With r2SCAN+rVV10, we obtain for Tl2SrCuCl5 [Cmc21] a mean Bader basin volume (Tl) of 29.5 Å³, a mean Bader basin volume (Sr) of 18.5 Å³, a mean Bader basin volume (Cu) of 14.9 Å³ and a mean Bader basin volume (Cl) of 30.5 Å³.
Calculations on monoclinic Hf₂CoGa₃ [Cm, no. 8] with r2SCAN yield a mean Bader basin volume (Hf) of 14.8 Å³, a mean Bader basin volume (Co) of 15.8 Å³ and a mean Bader basin volume (Ga) of 17.2 Å³.
Calculations on Pd2Cu6Ge [C2/m] with r2SCAN yield a mean Bader basin volume (Pd) of 16.3 Å³, a mean Bader basin volume (Cu) of 11.7 Å³ and a mean Bader basin volume (Ge) of 14.0 Å³.
With r2SCAN, we obtain for AmVO4 [Fddd] a mean Bader basin volume (Am) of 16.8 Å³, a mean Bader basin volume (V) of 7.5 Å³ and a mean Bader basin volume (O) of 15.3 Å³.
With r2SCAN+rVV10, we obtain for orthorhombic lanthanum chromium triantimonide [Pbcm, no. 57] a mean Bader basin volume (La) of 23.0 Å³, a mean Bader basin volume (Cr) of 13.0 Å³ and a mean Bader basin volume (Sb) of 31.1 Å³.
Calculations on triclinic Rb₂LiPS₄ [P1̄, no. 2] with r2SCAN+rVV10 yield a mean Bader basin volume (Rb) of 27.9 Å³, a mean Bader basin volume (Li) of 3.6 Å³, a mean Bader basin volume (P) of 10.4 Å³ and a mean Bader basin volume (S) of 33.7 Å³.
Calculations on monoclinic Au₇Zn₂Ga [C2/c, no. 15] with r2SCAN yield a mean Bader basin volume (Au) of 19.1 Å³, a mean Bader basin volume (Zn) of 11.1 Å³ and a mean Bader basin volume (Ga) of 11.8 Å³.
Calculations on cubic Rb₃OBr [Pm3̄m, no. 221] with r2SCAN+rVV10 yield a mean Bader basin volume (Rb) of 29.5 Å³, a mean Bader basin volume (O) of 20.4 Å³ and a mean Bader basin volume (Br) of 50.9 Å³.
Calculations on Th3Pt4Al4 [Immm] with r2SCAN yield a mean Bader basin volume (Th) of 21.4 Å³, a mean Bader basin volume (Pt) of 31.0 Å³ and a mean Bader basin volume (Al) of 8.1 Å³.
With r2SCAN, we obtain for orthorhombic CoPt₂Zn [Pmmm, no. 47] a mean Bader basin volume (Co) of 10.1 Å³, a mean Bader basin volume (Pt) of 17.7 Å³ and a mean Bader basin volume (Zn) of 10.1 Å³.
Calculations on La6YMg5 [Cmmm] with r2SCAN yield a mean Bader basin volume (La) of 33.5 Å³, a mean Bader basin volume (Y) of 37.6 Å³ and a mean Bader basin volume (Mg) of 29.6 Å³.
Calculations on BaNbF6 [R-3m] with r2SCAN yield a mean Bader basin volume (Ba) of 23.5 Å³, a mean Bader basin volume (Nb) of 10.0 Å³ and a mean Bader basin volume (F) of 14.7 Å³.
Calculations on orthorhombic Ti₂Cr₄Si₅ [Ibam, no. 72] with r2SCAN yield a mean Bader basin volume (Ti) of 9.8 Å³, a mean Bader basin volume (Cr) of 10.8 Å³ and a mean Bader basin volume (Si) of 15.4 Å³.
With r2SCAN, we obtain for Ca2HfZrAs4 [P2/m] a mean Bader basin volume (Ca) of 13.6 Å³, a mean Bader basin volume (Hf) of 14.3 Å³, a mean Bader basin volume (Zr) of 14.4 Å³ and a mean Bader basin volume (As) of 31.8 Å³.
With r2SCAN+U, we obtain for TlSrUBr6 [P-31c] a mean Bader basin volume (Tl) of 35.1 Å³, a mean Bader basin volume (Sr) of 19.9 Å³, a mean Bader basin volume (U) of 23.0 Å³ and a mean Bader basin volume (Br) of 45.1 Å³.
With r2SCAN+rVV10, we obtain for hexagonal Y₆NiSb₂ [P6̄2m, no. 189] a mean Bader basin volume (Y) of 20.4 Å³, a mean Bader basin volume (Ni) of 35.1 Å³ and a mean Bader basin volume (Sb) of 41.9 Å³.
With r2SCAN+U+rVV10, we obtain for monoclinic KTlMnBr₄ [P2₁/m, no. 11] a mean Bader basin volume (K) of 21.9 Å³, a mean Bader basin volume (Tl) of 32.3 Å³, a mean Bader basin volume (Mn) of 14.6 Å³ and a mean Bader basin volume (Br) of 40.8 Å³.
Calculations on SrRuRhSb2 [I-4m2] with r2SCAN yield a mean Bader basin volume (Sr) of 19.4 Å³, a mean Bader basin volume (Ru) of 21.0 Å³, a mean Bader basin volume (Rh) of 21.0 Å³ and a mean Bader basin volume (Sb) of 26.2 Å³.
Calculations on hexagonal Dy₆FeSb₂ [P6̄2m, no. 189] with r2SCAN+rVV10 yield a mean Bader basin volume (Dy) of 21.5 Å³, a mean Bader basin volume (Fe) of 31.6 Å³ and a mean Bader basin volume (Sb) of 39.0 Å³.
With r2SCAN, we obtain for trigonal Rh₂Ga₃ [P3̄m1, no. 164] a mean Bader basin volume (Rh) of 18.0 Å³ and a mean Bader basin volume (Ga) of 13.7 Å³.
With r2SCAN, we obtain for cubic Sc₁₂Co₆Zn [Im3̄, no. 204] a mean Bader basin volume (Sc) of 13.9 Å³, a mean Bader basin volume (Co) of 23.8 Å³ and a mean Bader basin volume (Zn) of 36.3 Å³.
With r2SCAN+rVV10, we obtain for Cd2SnSiAs4 [I-4] a mean Bader basin volume (Cd) of 23.0 Å³, a mean Bader basin volume (Sn) of 24.7 Å³, a mean Bader basin volume (Si) of 13.5 Å³ and a mean Bader basin volume (As) of 30.5 Å³.
Calculations on orthorhombic Ti₆Pd₅Al [Immm, no. 71] with r2SCAN yield a mean Bader basin volume (Ti) of 11.2 Å³, a mean Bader basin volume (Pd) of 21.1 Å³ and a mean Bader basin volume (Al) of 13.8 Å³.
Calculations on TlV2SbO8 [Pnma] with r2SCAN yield a mean Bader basin volume (Tl) of 28.9 Å³, a mean Bader basin volume (V) of 7.5 Å³, a mean Bader basin volume (Sb) of 8.8 Å³ and a mean Bader basin volume (O) of 15.7 Å³.
With r2SCAN+U, we obtain for ZnCr2TiO6 [R3] a mean Bader basin volume (Zn) of 9.0 Å³, a mean Bader basin volume (Cr) of 7.7 Å³, a mean Bader basin volume (Ti) of 7.0 Å³ and a mean Bader basin volume (O) of 11.5 Å³.
With r2SCAN, we obtain for rhombohedral Y₃TiNi₈ [R3m, no. 160] a mean Bader basin volume (Y) of 14.1 Å³, a mean Bader basin volume (Ti) of 11.7 Å³ and a mean Bader basin volume (Ni) of 14.8 Å³.
With r2SCAN, we obtain for LaRuZn2 [P21/m] a mean Bader basin volume (La) of 21.6 Å³, a mean Bader basin volume (Ru) of 21.2 Å³ and a mean Bader basin volume (Zn) of 16.9 Å³.
With r2SCAN, we obtain for tetragonal Sc₃VNi₁₂ [P4/mmm, no. 123] a mean Bader basin volume (Sc) of 9.2 Å³, a mean Bader basin volume (V) of 9.2 Å³ and a mean Bader basin volume (Ni) of 12.9 Å³.
Calculations on tetragonal titanium(II) sulfide [I4₁md, no. 109] with r2SCAN yield a mean Bader basin volume (Ti) of 10.6 Å³ and a mean Bader basin volume (S) of 19.0 Å³.
Calculations on rhombohedral Sr₂HgOsO₆ [R3, no. 146] with r2SCAN yield a mean Bader basin volume (Sr) of 17.6 Å³, a mean Bader basin volume (Hg) of 24.8 Å³, a mean Bader basin volume (Os) of 10.3 Å³ and a mean Bader basin volume (O) of 15.7 Å³.
Calculations on orthorhombic Nb₆WAl [Amm2, no. 38] with r2SCAN yield a mean Bader basin volume (Nb) of 17.1 Å³, a mean Bader basin volume (W) of 21.4 Å³ and a mean Bader basin volume (Al) of 15.2 Å³.
Calculations on Pt2AuBi4 [Fd-3m] with r2SCAN+rVV10 yield a mean Bader basin volume (Pt) of 24.5 Å³, a mean Bader basin volume (Au) of 32.5 Å³ and a mean Bader basin volume (Bi) of 28.2 Å³.